Calculated properties

formula, system, theory, remark, electronic energy change on forming the reactant complex from the isolated reactants [kJ mol⁻¹], E_el(TS1) − E_el(separated reactants) for Si–O bond formation with H transfer [kJ mol⁻¹], ΔE_el(separated reactants → intermediate adduct) [kJ mol⁻¹], electronic energy of the silicon–oxygen bond cleavage transition state (TS2) referenced to the infinitely separated reactants [kJ mol⁻¹], electronic energy of the post-reaction complex with respect to the separated reactants [kJ mol⁻¹]
silicon–oxygen bond rupture by OH⁻ together with N(CH₃)₄⁺ in water for the Si(CH₃)₂(OH)–OSi(OH)₃ cluster representing a low-k organosilicate, "reactants plus 3 explicit H2O, preformed etchant complex conc. 1 M, associative mechanism", ωB97M-V/SMD//B3LYP-D4, this method missed its lab check, -106.0, -38.1, -57.4, -38.2, -93.3